DFT results

Q: What does r2SCAN+rVV10 give for Cs2CoSe2F (P-3m1) (remark: doubtful)?
A: The hole mass (harmonic mean over directions) is 1.359 m_e.

Task: estimate the GGA-PBEsol result for ordered ZnSn₀.₅Ge₀.₅As₀.₅Sb₁.₅ (P1).
Answer: formation energy -0.02 eV/atom

Q: What does PBEsol+D3(BJ) give for ordered In₀.₂₅Al₀.₂₅Ga₀.₅P₀.₅Sb₀.₅ (P1) (remark: doubtful: it includes the strain energy of another functional's geometry)?
A: The formation energy is -0.16 eV/atom.

Task: estimate the SevenNet-0 (machine-learned potential) result for Ag substituting for Nb in fergusonite LuNbO4 (C2/c) (1 in 4).
Answer: substitution energy 11.90 eV

Task: estimate the HLE16 result for the (110) surface of hafnium monosulfide (HfS) (I4₁md) (3.6 Å film).
Answer: theoretical band gap 0.00 eV

Q: What does LDA give for a neutral gallium-on-magnesium antisite defect in MgGaSnN₃ (Cc) (36-atom cell)?
A: The theoretical widest gap near the Fermi level is 1.052 eV and the theoretical gap between filled and empty levels is 0.000 eV.

Task: estimate the r²SCAN result for VRuNiGa (I-4m2).
Answer: lattice constant a 3.832 Å, lattice constant c 6.901 Å, density 9.191 g/cm³, mean distance to the nearest neighbour 2.578 Å and shortest distance between two atoms 2.578 Å

Task: estimate the r2SCAN+D3(BJ)-ATM result for the IrRh₄(110) surface (I4/m) (12.7 Å film).
Answer: density of states within about 0.2 eV of the Fermi level 1.366 states/eV per atom